DFT results

Crystal  Symmetry  Theory  Result
Al4MgO8V  R3m  r2SCAN+U shifted to the HSE06 gap  ordinary refractive index at 589 nm 1.77; refractive index nc at 589 nm 1.80
Ge8Ni3Y4  Pmm2  r2SCAN  V/N 18.4 Å^3/atom
Br6CdInNp  P-31c  r2SCAN+U  μ_0M_s 0.14 T
EuGeO6Ru  P312  r2SCAN shifted to the HSE06 gap  ordinary refractive index at 589 nm 2.57; refractive index nc at 589 nm 2.69
C6H3O3NI2  P-1  r2SCAN+rVV10  elastic tensor component C11 19.7 GPa; elastic tensor component C12 17.0 GPa; elastic tensor component C13 6.5 GPa; elastic tensor component C22 37.9 GPa; elastic tensor component C23 5.2 GPa; elastic tensor component C33 35.0 GPa
Rh2SbSc  I4/mmm  r2SCAN  N(EF) including spin-orbit coupling 0.36 per eV per atom
AuPd3Sn4Y2  P-4m2  r2SCAN  mean Y Bader volume 17.9 Å^3; mean Pd Bader volume 23.0 Å^3; mean Au Bader volume 24.4 Å^3; mean Sn Bader volume 22.5 Å^3
Hf3PdPt2ZnIn2  Amm2  r2SCAN  5d-projected local density of states at the Fermi level per eV per hafnium atom 0.35; 4d-projected local density of states at the Fermi level per eV per palladium atom 0.081; 5d-projected local density of states at the Fermi level per eV per platinum atom 0.11; 3d-projected local density of states at the Fermi level per eV per zinc atom 0.004; 5s-projected local density of states at the Fermi level per eV per indium atom 0.014; 5p-projected local density of states at the Fermi level per eV per indium atom 0.15